Simulation summary

Q: What does mBJ give for ordered Hg₀.₂₅Zn₀.₇₅S in P3m1, trigonal (+1.5% biaxial strain in the (0001) plane, other dimensions held)?
A: The hole mass (harmonic mean over directions) is 0.728 m_e.

Q: What does DFT (PBE) give for cubic perovskite potassium nickel trifluoride (-2.4% uniaxial strain along [110]) (remark: doubtful)?
A: The hole mass (harmonic mean over directions) is 8.595 m_e.

Task: estimate the DFT (PBE) result for gallium niobate (GaNbO₄) in Pmc2₁, orthorhombic (+2.25% shear strain between [100] and [010]).
Answer: hole mass (harmonic mean over directions) 3.775 m_e

Q: What does DFT (PBEsol) give for Ge₂SiN₄ in Pm, monoclinic (+2% biaxial strain in the (001) plane) (remark: doubtful)?
A: The hole mass (harmonic mean over directions) is 1.374 m_e and the energy relative to the unstrained cell is 10.51 meV/atom.

Task: estimate the PBEsol+U result for rutile germanium oxide in P4₂/mnm, tetragonal.
Answer: hole mass (harmonic mean over directions) 1.264 m_e

Task: estimate the GLLB-SC result for W2Mo2SeTe7 in P3m1 (remark: doubtful).
Answer: hole mass (harmonic mean over directions) 0.653 m_e

Q: What does DFT (PBE) give for ordered PbZr₀.₅Hf₀.₅O₃ in Pmm2, orthorhombic (+0.8% uniaxial strain along [001]) (remark: doubtful)?
A: The hole mass (harmonic mean over directions) is 0.609 m_e.

Q: What does DFT (PBE) give for InAlP2 in P-4m2 (-3% uniaxial strain along [001])?
A: The hole mass (harmonic mean over directions) is 0.250 m_e, the energy relative to the unstrained cell is 4.335 meV/atom and the uniaxial stress, positive in tension is -1.883 GPa.

Task: estimate the DFT (PBEsol) result for Al₂Mg₃N₄ in C2/c, monoclinic (+2.4% uniaxial strain along [100], other dimensions held) (remark: doubtful).
Answer: hole mass (harmonic mean over directions) 0.759 m_e

Task: estimate the DFT (PBE) result for ordered Cd₀.₂Zn₀.₈S in I4̄m2, tetragonal (+2% biaxial strain in the (110) plane).
Answer: hole mass (harmonic mean over directions) 0.345 m_e, energy relative to the unstrained cell 3.797 meV/atom and mean in-plane stress, positive in tension 1.490 GPa

Q: What does LAK give for HgSr₂B₂O₆ in R3̄m, rhombohedral (-3% biaxial strain in the (0001) plane, other dimensions held) (remark: doubtful)?
A: The hole mass (harmonic mean over directions) is 1.268 m_e.

Q: What does DFT-LDA give for NbReS2Se2 in Cm?
A: The hole mass (harmonic mean over directions) is 0.770 m_e.